Relaxed structures from a DFT study of Cu on Ge's site at the Lomer edge dislocation in Ge (Fd-3m)

They can include metastable forms and reference structures, such as a clean host or a free molecule. Learned potentials proposed many of the starting structures, and made any amorphous part.

The defect in the dipole's cell (CuGe559), relaxed in r2SCAN:
560
Lattice="19.962 -20.1924 -2.0262 19.9653 20.1924 1.9898 0 0 16.0607" pbc="T T T"
Ge 30.609 -4.703 -0.231
Ge 26.425 -4.943 -0.053
Ge 34.794 -4.944 -0.056
Ge 20.052 -18.037 -0.021
Ge 22.154 -16.592 -0.024
Ge 18.174 -16.546 -0.019
Ge 20.503 -12.269 -0.023
Ge 24.509 -12.269 -0.026
Ge 16.599 -12.213 -0.019
Ge 12.662 -12.091 -0.015
Ge 10.645 -10.769 -0.009
Ge 14.671 -10.769 -0.016
Ge 18.571 -10.792 -0.021
Ge 22.509 -10.814 -0.026
Ge 26.571 -10.841 -0.028
Ge 8.643 -6.777 -0.006
Ge 12.64 -6.777 -0.012
Ge 16.521 -6.609 -0.019
Ge 20.403 -6.483 -0.026
Ge 24.448 -6.434 -0.032
Ge 28.603 -6.281 -0.029
Ge 32.617 -6.28 -0.028
Ge 10.642 -5.481 -0.009
Ge 6.776 -5.269 -0.005
Ge 14.51 -5.268 -0.013
Ge 18.362 -5.054 -0.021
Ge 22.348 -5.025 -0.028
Ge 9.395 -1.314 -0.009
Ge 11.888 -1.314 -0.008
Ge 5.638 -0.822 -0.003
Ge 15.645 -0.822 -0.016
Ge 1.607 -0.744 -0.001
Ge 19.68 -0.744 -0.021
Ge 23.731 -0.688 -0.03
Ge 37.491 -0.684 -0.04
Ge 30.614 -3.272 1.898
Ge 28.264 -1.957 1.948
Ge 32.959 -1.957 1.945
Ge 19.675 -19.445 1.986
Ge 22.341 -15.159 1.984
Ge 18.369 -15.132 1.988
Ge 20.402 -13.695 1.985
Ge 24.427 -13.736 1.982
Ge 16.525 -13.584 1.988
Ge 10.642 -9.432 1.998
Ge 14.667 -9.428 1.991
Ge 18.572 -9.396 1.986
Ge 22.514 -9.36 1.98
Ge 26.58 -9.34 1.982
Ge 30.609 -9.325 1.978
Ge 8.626 -8.109 2.002
Ge 12.661 -8.108 1.996
Ge 16.597 -7.981 1.99
Ge 20.501 -7.913 1.983
Ge 24.514 -7.908 1.975
Ge 28.582 -7.818 1.963
Ge 10.641 -4.178 1.998
Ge 6.866 -3.906 2.002
Ge 14.416 -3.906 1.994
Ge 18.17 -3.636 1.984
Ge 22.164 -3.59 1.978
Ge 26.292 -3.488 1.963
Ge 34.93 -3.489 1.962
Ge 8.869 -2.603 1.998
Ge 12.414 -2.604 2
Ge 5.187 -2.22 2.004
Ge 16.096 -2.218 1.993
Ge 20.056 -2.151 1.988
Ge 24.091 -2.107 1.978
Ge 37.13 -2.106 1.965
Ge 8.277 1.972 2.001
Ge 13.009 1.972 1.996
Ge 4.11 2.112 2.004
Ge 17.178 2.111 1.992
Ge 21.202 2.151 1.987
Ge 25.146 2.217 1.98
Ge 36.076 2.221 1.971
Ge 28.84 2.591 1.962
Ge 32.385 2.591 1.967
Ge 10.642 3.245 1.998
Ge 6.305 3.498 2
Ge 14.981 3.496 1.997
Ge 19.1 3.597 1.995
Ge 23.084 3.642 1.995
Ge 26.839 3.897 1.984
Ge 34.386 3.899 1.973
Ge 30.613 4.168 1.975
Ge 8.624 7.836 1.999
Ge 12.667 7.835 1.997
Ge 16.745 7.92 1.997
Ge 20.751 7.92 1.994
Ge 24.654 7.976 1.987
Ge 28.591 8.1 1.982
Ge 10.645 9.349 1.993
Ge 14.681 9.349 1.996
Ge 18.743 9.374 1.995
Ge 22.682 9.397 1.991
Ge 26.584 9.421 1.988
Ge 24.729 13.582 1.989
Ge 20.849 13.706 1.994
Ge 16.808 13.756 1.994
Ge 22.89 15.135 1.99
Ge 18.907 15.164 1.99
Ge 20.048 -18.04 3.995
Ge 18.169 -16.55 3.993
Ge 22.15 -16.594 3.99
Ge 20.504 -12.266 3.992
Ge 24.507 -12.271 3.991
Ge 16.599 -12.212 3.997
Ge 12.661 -12.092 4.002
Ge 10.645 -10.769 4.006
Ge 14.67 -10.769 3.999
Ge 18.571 -10.791 3.994
Ge 22.51 -10.813 3.989
Ge 26.57 -10.844 3.989
Ge 8.642 -6.777 4.009
Ge 12.64 -6.776 4.003
Ge 16.522 -6.608 3.997
Ge 20.405 -6.484 3.99
Ge 24.443 -6.442 3.984
Ge 28.57 -6.305 3.978
Ge 32.651 -6.307 3.977
Ge 10.641 -5.48 4.006
Ge 6.775 -5.269 4.01
Ge 14.51 -5.268 4.003
Ge 18.364 -5.053 3.994
Ge 22.349 -5.025 3.988
Ge 26.415 -4.945 3.979
Ge 34.804 -4.946 3.976
Ge 30.61 -4.761 3.957
Ge 9.395 -1.314 4.006
Ge 11.888 -1.314 4.007
Ge 5.635 -0.823 4.012
Ge 15.647 -0.822 3.999
Ge 1.603 -0.746 4.014
Ge 19.684 -0.746 3.994
Ge 23.734 -0.694 3.987
Ge 37.487 -0.693 3.977
Ge 27.839 -0.562 3.971
Ge 33.385 -0.562 3.971
Ge 7.863 0.555 4.009
Ge 13.42 0.555 4.004
Ge 3.758 0.694 4.011
Ge 17.529 0.693 4.001
Ge 21.58 0.745 3.997
Ge 25.615 0.825 3.99
Ge 35.609 0.827 3.977
Ge 29.365 1.314 3.98
Ge 31.86 1.313 3.983
Ge 10.644 4.78 4.006
Ge 6.44 4.961 4.008
Ge 14.849 4.959 4.005
Ge 18.911 5.03 4.002
Ge 22.885 5.056 4
Ge 26.742 5.261 3.989
Ge 34.48 5.263 3.98
Ge 30.612 5.47 3.983
Ge 8.594 6.315 4.006
Ge 12.693 6.314 4.004
Ge 16.823 6.453 4.005
Ge 20.851 6.493 4.003
Ge 24.731 6.605 3.997
Ge 28.613 6.768 3.991
Ge 32.611 6.77 3.983
Ge 18.74 10.829 4.003
Ge 22.681 10.794 3.999
Ge 26.584 10.763 3.995
Ge 14.676 10.85 4.006
Ge 24.656 12.209 3.996
Ge 16.74 12.281 3.998
Ge 20.753 12.276 3.999
Ge 12.673 12.374 3.987
Ge 19.09 16.6 3.999
Ge 23.079 16.554 3.999
Ge 21.197 18.039 3.995
Ge 19.674 -19.446 6.003
Ge 22.338 -15.162 5.999
Ge 18.368 -15.131 6
Ge 20.402 -13.695 5.998
Ge 24.424 -13.74 5.997
Ge 16.524 -13.584 6.004
Ge 10.642 -9.432 6.013
Ge 14.667 -9.427 6.006
Ge 18.572 -9.395 6.001
Ge 22.514 -9.361 5.997
Ge 26.579 -9.338 5.995
Ge 30.609 -9.328 5.995
Ge 8.626 -8.109 6.017
Ge 12.66 -8.108 6.011
Ge 16.597 -7.98 6.005
Ge 20.501 -7.912 5.999
Ge 24.513 -7.908 5.996
Ge 28.586 -7.814 5.995
Ge 10.641 -4.178 6.013
Ge 6.866 -3.906 6.018
Ge 14.417 -3.906 6.01
Ge 18.171 -3.636 6.001
Ge 22.164 -3.593 5.997
Ge 26.285 -3.492 5.994
Ge 34.937 -3.494 5.993
Ge 30.613 -3.249 5.994
Ge 8.869 -2.603 6.013
Ge 12.414 -2.604 6.015
Ge 5.187 -2.22 6.019
Ge 16.097 -2.218 6.008
Ge 20.057 -2.151 6.005
Ge 24.087 -2.105 6.001
Ge 37.133 -2.106 5.988
Ge 28.255 -1.961 5.995
Ge 32.968 -1.962 5.993
Ge 8.275 1.972 6.016
Ge 13.01 1.971 6.011
Ge 4.107 2.111 6.019
Ge 17.18 2.11 6.008
Ge 21.205 2.15 6.003
Ge 25.157 2.213 5.999
Ge 36.065 2.216 5.989
Ge 28.84 2.597 5.991
Ge 32.385 2.597 5.996
Ge 10.642 3.243 6.013
Ge 6.303 3.497 6.015
Ge 14.982 3.495 6.012
Ge 19.102 3.595 6.01
Ge 23.088 3.638 6.008
Ge 26.839 3.903 6.001
Ge 34.385 3.904 5.989
Ge 30.613 4.174 5.995
Ge 8.623 7.833 6.015
Ge 12.667 7.831 6.013
Ge 16.746 7.919 6.013
Ge 20.75 7.922 6.009
Ge 24.655 7.977 6.003
Ge 28.592 8.099 5.998
Ge 10.645 9.344 6.01
Ge 14.681 9.347 6.011
Ge 18.743 9.375 6.01
Ge 22.683 9.398 6.006
Ge 26.586 9.42 6.003
Ge 24.728 13.582 6.004
Ge 16.814 13.747 6.009
Ge 20.848 13.704 6.009
Ge 22.888 15.135 6.005
Ge 18.906 15.165 6.006
Ge 20.05 -18.04 8.013
Ge 22.15 -16.595 8.006
Ge 18.173 -16.546 8.006
Ge 20.503 -12.268 8.007
Ge 24.506 -12.272 8.002
Ge 16.599 -12.212 8.013
Ge 12.662 -12.091 8.017
Ge 10.645 -10.769 8.021
Ge 14.67 -10.769 8.014
Ge 18.571 -10.792 8.009
Ge 22.509 -10.814 8.005
Ge 26.57 -10.845 8.003
Ge 8.642 -6.777 8.024
Ge 12.64 -6.776 8.018
Ge 16.522 -6.608 8.012
Ge 20.405 -6.484 8.006
Ge 24.443 -6.442 8.006
Ge 28.57 -6.305 8.012
Ge 32.651 -6.306 8.011
Ge 10.641 -5.48 8.022
Ge 6.775 -5.269 8.025
Ge 14.51 -5.268 8.018
Ge 18.364 -5.054 8.011
Ge 22.35 -5.025 8.009
Ge 26.415 -4.945 8.012
Ge 34.804 -4.947 8.009
Ge 30.61 -4.761 8.032
Ge 9.395 -1.314 8.021
Ge 11.888 -1.314 8.023
Ge 5.635 -0.823 8.027
Ge 15.647 -0.822 8.015
Ge 1.603 -0.746 8.031
Ge 19.684 -0.745 8.011
Ge 23.734 -0.693 8.011
Ge 37.487 -0.694 8.001
Ge 27.839 -0.563 8.017
Ge 33.385 -0.563 8.017
Ge 7.863 0.555 8.024
Ge 13.42 0.555 8.019
Ge 3.757 0.693 8.027
Ge 17.528 0.693 8.016
Ge 21.579 0.746 8.015
Ge 25.616 0.825 8.012
Ge 35.61 0.826 8
Ge 29.365 1.313 8.004
Ge 31.86 1.313 8.007
Ge 10.644 4.779 8.021
Ge 6.438 4.96 8.023
Ge 14.85 4.957 8.019
Ge 18.912 5.029 8.016
Ge 22.886 5.056 8.012
Ge 26.742 5.261 8.009
Ge 34.48 5.263 8
Ge 30.611 5.47 8.006
Ge 8.594 6.313 8.021
Ge 12.693 6.311 8.02
Ge 16.825 6.45 8.018
Ge 20.851 6.493 8.016
Ge 24.731 6.605 8.012
Ge 28.613 6.768 8.007
Ge 32.61 6.769 8
Ge 18.741 10.827 8.019
Ge 22.681 10.794 8.014
Ge 26.584 10.762 8.01
Ge 14.676 10.852 8.02
Ge 24.656 12.209 8.011
Ge 16.742 12.281 8.019
Ge 20.752 12.276 8.016
Ge 12.669 12.377 8.02
Ge 19.091 16.597 8.017
Ge 23.079 16.553 8.014
Ge 21.196 18.039 8.011
Ge 19.676 -19.447 10.019
Ge 22.341 -15.159 10.014
Ge 18.369 -15.133 10.017
Ge 20.402 -13.696 10.014
Ge 24.427 -13.736 10.011
Ge 16.524 -13.585 10.019
Ge 10.642 -9.432 10.028
Ge 14.667 -9.427 10.021
Ge 18.572 -9.395 10.017
Ge 22.514 -9.36 10.013
Ge 26.579 -9.341 10.008
Ge 30.608 -9.325 10.011
Ge 8.625 -8.11 10.032
Ge 12.66 -8.108 10.026
Ge 16.597 -7.981 10.02
Ge 20.5 -7.913 10.015
Ge 24.513 -7.908 10.017
Ge 28.58 -7.819 10.027
Ge 10.641 -4.178 10.029
Ge 6.867 -3.907 10.033
Ge 14.417 -3.906 10.025
Ge 18.17 -3.636 10.016
Ge 22.165 -3.59 10.015
Ge 26.293 -3.488 10.025
Ge 34.931 -3.491 10.025
Ge 8.869 -2.603 10.029
Ge 12.414 -2.604 10.03
Ge 5.188 -2.22 10.035
Ge 16.097 -2.218 10.024
Ge 20.057 -2.152 10.021
Ge 24.091 -2.106 10.023
Ge 37.13 -2.108 10.01
Ge 28.264 -1.957 10.043
Ge 32.96 -1.958 10.042
Ge 8.275 1.972 10.032
Ge 13.009 1.971 10.026
Ge 4.109 2.111 10.035
Ge 17.178 2.111 10.023
Ge 21.202 2.152 10.02
Ge 25.147 2.217 10.018
Ge 36.076 2.221 10.007
Ge 28.84 2.59 10.021
Ge 32.385 2.591 10.025
Ge 10.641 3.243 10.028
Ge 6.303 3.497 10.03
Ge 14.981 3.495 10.027
Ge 19.1 3.596 10.025
Ge 23.084 3.642 10.02
Ge 26.84 3.897 10.017
Ge 34.386 3.899 10.006
Ge 30.613 4.167 10.015
Ge 8.623 7.832 10.028
Ge 12.667 7.831 10.027
Ge 16.746 7.917 10.024
Ge 20.751 7.92 10.024
Ge 24.654 7.976 10.019
Ge 28.592 8.099 10.014
Ge 10.645 9.344 10.031
Ge 14.681 9.346 10.026
Ge 18.743 9.373 10.026
Ge 22.682 9.397 10.021
Ge 26.584 9.42 10.018
Ge 24.729 13.582 10.019
Ge 16.814 13.746 10.03
Ge 20.849 13.704 10.025
Ge 22.888 15.135 10.021
Ge 18.906 15.165 10.026
Ge 30.613 -3.271 10.091
Ge 20.052 -18.038 12.026
Ge 22.153 -16.593 12.021
Ge 18.171 -16.549 12.023
Ge 20.503 -12.269 12.023
Ge 24.508 -12.27 12.019
Ge 16.599 -12.213 12.027
Ge 12.662 -12.091 12.031
Ge 10.645 -10.77 12.036
Ge 14.67 -10.769 12.029
Ge 18.571 -10.792 12.024
Ge 22.509 -10.814 12.02
Ge 26.57 -10.841 12.019
Ge 8.642 -6.777 12.039
Ge 12.64 -6.776 12.033
Ge 16.521 -6.608 12.027
Ge 20.404 -6.483 12.021
Ge 24.449 -6.434 12.021
Ge 28.603 -6.28 12.016
Ge 32.618 -6.28 12.017
Ge 10.641 -5.48 12.037
Ge 6.775 -5.269 12.04
Ge 14.509 -5.268 12.033
Ge 18.362 -5.054 12.026
Ge 22.349 -5.026 12.025
Ge 26.425 -4.942 12.044
Ge 34.794 -4.943 12.043
Ge 9.395 -1.314 12.037
Ge 11.887 -1.314 12.038
Ge 5.638 -0.823 12.043
Ge 15.644 -0.821 12.03
Ge 1.607 -0.744 12.046
Ge 19.68 -0.743 12.026
Ge 23.73 -0.684 12.028
Ge 37.49 -0.688 12.019
Ge 7.864 0.555 12.04
Ge 13.418 0.556 12.034
Ge 3.76 0.694 12.042
Ge 17.525 0.693 12.031
Ge 21.575 0.745 12.029
Ge 25.618 0.829 12.02
Ge 35.609 0.829 12.007
Ge 29.362 1.283 12.021
Ge 31.864 1.282 12.023
Ge 10.644 4.78 12.036
Ge 6.44 4.961 12.038
Ge 14.848 4.958 12.034
Ge 18.91 5.03 12.032
Ge 22.885 5.054 12.029
Ge 26.741 5.258 12.024
Ge 34.48 5.261 12.015
Ge 30.611 5.472 12.019
Ge 8.594 6.315 12.038
Ge 12.693 6.313 12.036
Ge 16.823 6.453 12.034
Ge 20.851 6.492 12.032
Ge 24.731 6.603 12.027
Ge 28.611 6.767 12.022
Ge 32.612 6.769 12.014
Ge 14.675 10.85 12.033
Ge 18.74 10.828 12.035
Ge 22.681 10.793 12.029
Ge 26.583 10.762 12.025
Ge 24.655 12.209 12.026
Ge 16.74 12.281 12.04
Ge 20.752 12.275 12.032
Ge 19.091 16.599 12.036
Ge 23.08 16.554 12.03
Ge 21.197 18.039 12.028
Ge 27.809 -0.582 12.08
Ge 33.416 -0.582 12.081
Ge 12.673 12.374 12.051
Ge 30.609 -4.704 12.217
Ge 19.679 -19.445 14.033
Ge 22.342 -15.158 14.029
Ge 18.369 -15.133 14.032
Ge 20.402 -13.696 14.03
Ge 24.428 -13.736 14.027
Ge 16.525 -13.586 14.034
Ge 10.642 -9.432 14.043
Ge 14.667 -9.428 14.036
Ge 18.572 -9.395 14.032
Ge 22.514 -9.36 14.027
Ge 26.582 -9.337 14.025
Ge 30.609 -9.314 14.025
Ge 8.625 -8.11 14.047
Ge 12.66 -8.108 14.041
Ge 16.597 -7.981 14.035
Ge 20.5 -7.913 14.029
Ge 24.513 -7.908 14.026
Ge 28.577 -7.806 14.024
Ge 10.641 -4.178 14.044
Ge 6.868 -3.906 14.048
Ge 14.415 -3.906 14.04
Ge 18.166 -3.635 14.031
Ge 22.158 -3.585 14.027
Ge 26.313 -3.429 14.023
Ge 34.909 -3.429 14.026
Cu 30.613 -3.137 14.023
Ge 8.87 -2.603 14.044
Ge 12.414 -2.604 14.045
Ge 5.19 -2.219 14.05
Ge 16.094 -2.218 14.038
Ge 20.051 -2.152 14.034
Ge 24.087 -2.113 14.03
Ge 37.134 -2.114 14.02
Ge 28.389 -2.041 14.024
Ge 32.835 -2.038 14.023
Ge 8.276 1.973 14.047
Ge 13.009 1.972 14.041
Ge 4.11 2.112 14.05
Ge 17.177 2.111 14.038
Ge 21.201 2.152 14.034
Ge 25.147 2.213 14.031
Ge 36.076 2.216 14.019
Ge 28.845 2.589 14.022
Ge 32.381 2.589 14.027
Ge 10.642 3.244 14.044
Ge 6.305 3.498 14.046
Ge 14.981 3.496 14.042
Ge 19.099 3.596 14.041
Ge 23.086 3.639 14.038
Ge 26.841 3.892 14.031
Ge 34.384 3.894 14.02
Ge 30.613 4.169 14.025
Ge 8.624 7.835 14.044
Ge 12.667 7.834 14.043
Ge 16.744 7.92 14.041
Ge 20.75 7.92 14.039
Ge 24.654 7.976 14.033
Ge 28.591 8.099 14.029
Ge 10.645 9.348 14.048
Ge 14.681 9.349 14.043
Ge 18.743 9.374 14.042
Ge 22.682 9.397 14.037
Ge 26.584 9.42 14.033
Ge 24.729 13.582 14.034
Ge 20.849 13.705 14.04
Ge 16.808 13.755 14.046
Ge 22.889 15.135 14.037
Ge 18.906 15.164 14.043
Ge 27.811 -0.585 15.967
Ge 33.416 -0.583 15.968
Ge 13.419 0.556 16.049
Ge 17.526 0.693 16.046
Ge 21.577 0.744 16.043
Ge 25.618 0.826 16.043
Ge 35.607 0.83 16.03
Ge 29.362 1.281 16.026
Ge 31.865 1.282 16.028
Ge 14.848 4.959 16.049
Ge 18.91 5.031 16.047
Ge 22.885 5.055 16.044
Ge 26.741 5.258 16.035
Ge 34.481 5.261 16.026
Ge 30.612 5.473 16.03
Ge 16.822 6.453 16.05
Ge 20.851 6.492 16.048
Ge 24.731 6.603 16.042
Ge 28.611 6.768 16.037
Ge 32.612 6.769 16.029
Ge 18.74 10.828 16.049
Ge 22.681 10.794 16.044
Ge 26.583 10.762 16.04
Ge 14.673 10.854 16.05
Ge 24.655 12.209 16.042
Ge 16.741 12.281 16.049
Ge 20.752 12.276 16.046
Ge 19.097 16.605 16.048
Ge 23.084 16.555 16.045
Ge 21.203 18.039 16.042
Ge 7.865 0.556 16.054
Ge 3.761 0.694 16.057
Ge 10.644 4.781 16.051
Ge 6.441 4.961 16.053
Ge 8.594 6.316 16.052
Ge 12.693 6.315 16.05
Ge 12.677 12.386 16.051
